## SiO2(101) (α-cristobalite, 4.9 single silanols/nm²), band of the umbrella of CH3 bonded to Si (2 modes per cell) at the reacting site after the step O-H* + SiMe3(NEt2) → O-SiMe2(NEt2)* + CH4, A_cell = 1.6 nm²
r2SCAN+rVV10 results
remark: such values missed their lab check in r2SCAN+rVV10; the product may have lower forms
intensity-weighted average harmonic wavenumber: 1275 cm-1
ν̃_harm with H replaced by ²H: 1014 cm-1

## β-Si3N4(0001) with 6.0 NH2 and 6.0 NH per nm², band of the scissor of NH2 bonded to Ru and Si (one mode per cell) at the reacting site after the step Ru(dmbd)(CO)3 → Ru(dmbd)(CO)2* + CO (dmbd = 2,3-dimethylbutadiene), 1.5 nm² cell
r2SCAN+rVV10 results
remark: such values missed their lab check in r2SCAN+rVV10; the product may have lower forms
wave number (harmonic): 1588 cm-1
ν̃_harm with H replaced by ²H: 1168 cm-1

## otherwise clean Si(001)-2×1, with its top layer of Ge, band of the Ge-H stretch of GeH bonded to Ge and two Si (one mode per cell) at the reacting site after the step SiH2* → SiH* + H* (bridging neighbouring atoms of two dimers in one row (Ge and Ge)), 2.4 nm² cell
DFT (PBEsol) results
remark: the product may have lower forms
wave number (harmonic): 1994 cm-1

## GaAs, O–H complex (O_{As}–H_{i}), charge +2, Cs symmetry, local vibrational mode: the highest of 5, mainly a stretch of O-H
PBEsol at r2SCAN's lattice results
vibrational wavenumber in the harmonic approximation using a cell with 64 sites and a single k point: 3443 cm-1

## zircon (ZrSiO4), N–P complex (N_{O}–P_{Si}), charge -2, Cs symmetry, local vibrational mode: the 2nd highest of 3, in a phonon gap
r2SCAN meta-GGA results
remark: its lab check passed, but had no case like this
wave number within the harmonic approximation: 779 cm-1

## hydroxylated α-Al2O3(0001) (15.3 bridging OH/nm²), band of the bend of CH bonded to two C (the 3rd highest in wavenumber of 9 such; 2 modes per cell) at the reacting site after the step O-H* + SiPh(OMe)3 → O-SiPh(OMe)2* + MeOH, A_cell = 1.4 nm²
DFT (PBEsol) results
remark: such values missed their lab check in r2SCAN+rVV10; the product may have lower forms
intensity-weighted average harmonic wavenumber: 1160 cm-1

## o-HfO2 (Pca21), F–Si complex (F_{O}–Si_{Hf}), charge +1, at a 3-fold site of O, C1 symmetry, local vibrational mode: the 3rd highest of 3, mostly of atoms other than the defect's Si and F
RPBE at r2SCAN's lattice results
remark: its lab check passed, but had no case like this
wave number within the harmonic approximation: 834 cm-1

## amorphous InGaZnO4 with a surface OH density of 6.9 nm⁻², band of the O-H stretch of hydrogen-bonded OH bonded to Ga and In (the higher in wavenumber of 2 such; one mode per cell) at the reacting site before the step O-H* + O-WF5* → (O)2WF4* + HF (earlier: WF6 binds at O-H and loses F as HF), A_cell = 1.2 nm²
r2SCAN+rVV10 results
remark: such values missed their lab check in r2SCAN+rVV10; one small patch, and a learned potential made the glass
wave number (harmonic): 3639 cm-1
ν̃_harm with H replaced by ²H: 2650 cm-1

## wurtzite AlN (P63mc), Y on Al's site next to interstitial N, charge +3, C1 symmetry, local vibrational mode: the highest of 2, mainly a stretch of N-N
HSE06 at r2SCAN's lattice results
remark: the structure may be metastable in r2SCAN
wave number within the harmonic approximation: 1602 cm-1

## bare InAs(110), band of the rock of CH3 bonded to N (the lower in wavenumber of 2 such; 3 modes per cell) at the reacting site after the step SiMe3(NMe2) → SiMe3* + NMe2*, 1.6 nm² cell
rev-vdW-DF2 results
remark: the product may have lower forms
intensity-weighted average harmonic wavenumber: 1082 cm-1

## bare Mo(110), band of the Co-C stretch of CH bonded to two C and Co (one mode per cell) at the reacting site after the step CoCp(CO)2 → Co(C5H5)(CO)* + CO*, 1.1 nm² cell
r2SCAN+rVV10 results
remark: such values missed their lab check in r2SCAN+rVV10; the product may have lower forms
wave number (harmonic): 361 cm-1
ν̃_harm with H replaced by ²H: 340 cm-1

## m-ZrO2(-111) surface without adsorbates, band of the Mo-O stretch of O bonded to Mo and two Zr (one mode per cell) at the reacting site after the step MoO2Cl2 → MoO2Cl* + Cl*, A_cell = 1.3 nm²
r2SCAN+rVV10 results
remark: such values missed their lab check in r2SCAN+rVV10; the product may have lower forms
wave number (harmonic): 725 cm-1

## InP, O at an interstitial site, charge 0, C1 but nearly Cs symmetry, local vibrational mode: the highest of 5 found about its light atoms, mainly a stretch of P-O
HSE06 at r2SCAN's lattice results
remark: the defect has a further local mode, which wasn't calculated
vibrational wavenumber in the harmonic approximation using a cell with 64 sites and a single k point: 989 cm-1

## GaN, Ge–Mg complex (Ge_{Ga}–Mg_{Ga}), charge 0, C1 symmetry, local vibrational mode: the highest of 4, mostly of atoms other than the defect's Mg
HSE06 at r2SCAN's lattice results
remark: may lie within the host's longitudinal optical band
wave number within the harmonic approximation: 765 cm-1

## diamond-cubic Ge (Fd-3m), Si on Ge's site next to interstitial F, at the measured lattice, charge -1, C3v symmetry, local vibrational mode: the highest of 2, mainly a stretch of Si-F
RPBE results
remark: the cell may be too small; may depend on the cell's size and k-points
wave number within the harmonic approximation: 412 cm-1

## Ru(0001), with a quarter layer of O in hcp hollows (2×2), band of the skeletal bend at C bonded to three C, Pt and Ru (mixed with the C-C stretch of CH2 bonded to C and Ru; rock of CH2 bonded to C and Ru; the highest in wavenumber of 4 such; one mode per cell) at the reacting site after the step Pt(MeCp)Me3 → C9H15Pt* + H* (Pt(MeCp)Me3 dissociates at a C-H bond of the ring's methyl), A_cell = 1.0 nm²
rev-vdW-DF2 results
remark: such values missed their lab check in r2SCAN+rVV10; the product may have lower forms
wave number (harmonic): 623 cm-1

## β-Ga2O3 (C2/m), Zr on Ga's site next to interstitial H, charge 0, at a 6-fold site of Ga, Cs symmetry, local vibrational mode: the 2nd highest of 3
HSE06 at r2SCAN's lattice results
vibrational wavenumber in the harmonic approximation using a cell with 80 sites and a single k point: 1283 cm-1

## 4H-SiC (P63mc), C antisite on the Si site complexed with vanadium on the Si site, 4H polytype, charge -1, C1 symmetry, local vibrational mode: the 2nd highest of 5 found about its light atoms, mostly of atoms other than the defect's C, in a phonon gap
r2SCAN meta-GGA results
remark: its lab check passed, but had no case like this; the defect has a further local mode, which wasn't calculated
wave number within the harmonic approximation: 706 cm-1
vibrational wavenumber in the harmonic approximation using a cell with 96 sites and a single k point: 704 cm-1
harmonic frequency with ¹³C substituted for ¹²C at the defect C atom: 704 cm-1

## A-La2O3, Si on the La site, charge +1, nearly C3v symmetry, local vibrational mode: the 2nd highest of 3, mostly of atoms other than the defect's Si
r2SCAN meta-GGA results
remark: its lab check passed, but had no case like this
wave number within the harmonic approximation: 800 cm-1
harmonic LVM frequency ω with ³⁰Si instead of ²⁸Si as the defect Si atom: 799 cm-1

## bare Al(111), band of the rock of CH3 bonded to N (the 2nd highest in wavenumber of 4 such; one mode per cell) at the reacting site after the step SiMe3(NMe2) → SiMe3* + NMe2*, 1.1 nm² cell
DFT (PBEsol) results
remark: such values missed their lab check in r2SCAN+rVV10; the product may have lower forms
wave number (harmonic): 1086 cm-1

## Ir(111) (clean), band of the bend of CH bonded to two C, Ir and Pt (mixed with the C-C stretch of CH bonded to two C, Ir and Pt; C-C stretch of C bonded to three C and Pt; the highest in wavenumber of 5 such; one mode per cell) at the reacting site after the step Pt(MeCp)Me3 → C9H15Pt* + H* (Pt(MeCp)Me3 dissociates at a C-H bond of the ring's methyl), A_cell = 1.0 nm²
r2SCAN+rVV10 results
remark: such values missed their lab check in r2SCAN+rVV10; the product may have lower forms
wave number (harmonic): 1300 cm-1
ν̃_harm with H replaced by ²H: 1251 cm-1

## θ-TaN(0001), with a full layer of NH in the places of the next N, band of the antisymmetric Ta-N stretch of NH bonded to three Ta (the lower in wavenumber of 2 such; 17 modes per cell), 0.9 nm² cell
rev-vdW-DF2 results
remark: such values missed their lab check in r2SCAN+rVV10; an idealized termination; less sure, as it couples to atoms that were held
intensity-weighted average harmonic wavenumber: 446 cm-1

## CaF2 (Fm-3m), O–F complex (O_{F}–F_{i}), charge 0, C3v symmetry, local vibrational mode: the only one found about its light atoms, mainly a stretch of F-O
HSE06 at r2SCAN's lattice results
remark: the ground state's spin is unsure; the defect has a further local mode, which wasn't calculated
wave number within the harmonic approximation: 957 cm-1